Computed values

HOCO2 + H⁻ channel of DEA to gaseous CO(OH)2, parent molecule: carbonic acid by r²SCAN-D4//ωB97X-D3(BJ) (remark: not checked against measurements) => thermodynamic energy threshold E_thr at 0 K 3.59 eV